Computed values

compound & system & method & remark & elastic constant C44 [GPa] & elastic constant C55 [GPa] & elastic constant C66 [GPa] \\
\hline
polar Pca2₁ phase of ZrO$_2$ with 6.25 cat.% Eu and compensating vacancies on 1.56% of O sites & fully relaxed, one Zr$_{30}$Eu$_2$O$_{63}$ special quasirandom structure (SQS), single-domain, x_1 along the long axis and x_3 along P, with P referenced to fluorite & HSE06 hybrid DFT & not checked against measurements & 76 & 70 & 106 \\
polar orthorhombic (Pca21) HfO2 with La on 12.5% of the cation sites and F on 6.25% of the anion sites & stress-free, one quasi-random Hf28La4O60F4 cell, single domain, axis 1 the long one and 3 along the polarization as counted from fluorite & r2SCAN meta-GGA & not checked against measurements & 81 & 78 & 102 \\